L21 Ru$_{2}$CrSn, neutral Sn vacancy ($\mathrm{V_{Sn}}$), Sn-rich
functional: r²SCAN
remark: ends as Ru on Sn's site beside a vacancy of Ru
defect formation energy: 3.8 eV

(010)-oriented La$_{5}$V$_{3}$O$_{7}$Se$_{6}$ surface (Pmmn), LaO (out of LaOSe) termination above O and, on the other side, Se (out of LaOSe) termination above La
functional: r²SCAN
surface energy averaged over both terminations: 0.90 J m-2
mean direction-averaged surface stress (tensile positive): 0.0 N/m

(0001)-oriented CaZn$_{2}$P$_{2}$ surface (P-3m1), Zn termination above P
functional: r²SCAN
average surface stress (f$_{xx}$ + f$_{yy}$)/2 (positive in tension): 0.7 N/m

monoclinic HfO$_{2}$ (P2$_{1}$/c), Mg substituting for Hf ($\mathrm{Mg_{Hf}}$), defect formation energy minimized over growth conditions
functional: r²SCAN with HSE06 band edges
remark: further charges may be stable
formation energy at the VBM for charge state 0: 3.52 eV
formation energy at the VBM for charge state -1: 4.42 eV
formation energy at the VBM for charge state -2: 5.74 eV

(110)-oriented Cu3Au-type Pt$_{3}$Sn surface, a half layer of PtSn termination above 2 Pt
functional: r²SCAN
displacement of surface platinum atoms away from the middle of the slab: -0.19 Å
displacement of surface tin atoms away from the middle of the slab: -0.10 Å

(001)-oriented trirutile Cr$_{2}$TeO$_{6}$ surface, a half layer of TeO$_{2}$ termination above CrO$_{2}$, from the bulk band edges
functional: r²SCAN+U
valence band maximum below the vacuum level: 6.2 eV

(101)-oriented ordered Mg$_{0.5}$Zn$_{0.5}$SiP$_{2}$ surface (I-4), a half layer of P termination above Mg
functional: r²SCAN
work function Φ: 3.8 eV

chalcopyrite In$_{0.5}$Ga$_{0.5}$P, P vacancy ($\mathrm{V_{P}}$), defect formation energy minimized over growth conditions
functional: r²SCAN with HSE06 band edges
formation energy at the VBM for charge state +3: 1.18 eV
formation energy at the VBM for charge state +2: 1.32 eV
formation energy at the VBM for charge state +1: 1.14 eV
formation energy at the VBM for charge state 0: 2.44 eV
formation energy at the VBM for charge state -1: 3.78 eV
formation energy at the VBM for charge state -2: 5.53 eV

hexagonal La$_{2}$O$_{3}$, vacancy-mediated B diffusion on the La sublattice, q=-3
functional: HSE06
ΔE$_{m}$ for migration in the (0 0 1) plane: 1.64 eV
maximum E$_{saddle}$ among steps that move the dopant: 1.53 eV

AgInTeSe (Cc), H in an interstitial position ($\mathrm{H_{i}}$)
functional: r²SCAN+rVV10 with HSE06 band edges
remark: further charges may be stable
(−/+) transition level above the valence band: 0.90 eV
(−/+) transition level below the conduction band: 0.02 eV

(001)-oriented Ba(OH)Br surface (Pnma), Br termination above BaH
functional: r²SCAN
surface formation energy: 0.3 J m-2

(101)-oriented La$_{3}$NiSi$_{3}$ surface (Imm2), Si termination above La, Si, La and Si
functional: r²SCAN
work function Φ: 3.5 eV